Compound; Space group; Theory; Result; lab value
IrAsO5; P212121; r²SCAN+rVV10; volume 12.2 Å³/atom; -
Ba2SiB2F14; P-1; r²SCAN; "density 4.06 g/cm³; cohesive energy 5.39 eV/atom"; -
Y3BO3N2; P-6m2; r²SCAN; "shear modulus 44 GPa; Young's modulus 118 GPa"; -
Fe3Mn2F15; C2/c; r²SCAN; energy of formation -2.69 eV/atom; -
CdCuO2; I4_1/a; r²SCAN; volume 11.5 Å³/atom; -
Fe3Lu; R-3m; r²SCAN with spin-orbit coupling, self-consistent; "self-consistent anisotropy constant K in r2SCAN -1.61 MJ/m³; self-consistent anisotropy energy per magnetic atom in r2SCAN -0.202 meV"; -
Ru2Fe2Li2O9; P3c1; HSE; computed band gap 2.10 eV; -
Pd3IrFeMn3; P4mm; r²SCAN; "shear modulus 75 GPa; Young's modulus 194 GPa"; -
W3Al2N6; P6_3/mcm; r²SCAN; net moment 0.00 μB/atom; -
CrNbLiB6; P6_3/mmc; r²SCAN; "largest atomic moment 1.21 μB; magnetisation 0.00 T; size of the spin polarisation at Fermi level 0.00 %; lead of parallel spins over the best other order -40 meV per magnetic atom"; -
Mo3Fe4O15; P3; r²SCAN+U; volume 17.1 Å³/atom; -
PO; P-1; HSE; computed band gap 1.40 eV; -
Fe2OCl4; C2/m; the RPA on the spins' coupling (on r²SCAN+U's orbitals); "lead of parallel spins by the RPA -232 meV per magnetic atom; coupling across one anion by the RPA -232.1 meV"; -
CoF2; Pbcn; r²SCAN+rVV10; "shear modulus 33 GPa; Young's modulus 90 GPa"; CoF2 (rutile, P42/mnm): shear modulus = 39.22 GPa (298 K, Hill average from single-crystal elastic constants, resonance)
BiRu3O9; P3c1; HSE; computed least direct gap 1.40 eV; -
MnCo3NiAl4; Cmmm; r²SCAN; "largest atomic moment 3.44 μB; magnetisation 0.00 T; size of the spin polarisation at Fermi level 0.00 %; lead of parallel spins over the best other order -54 meV per magnetic atom"; -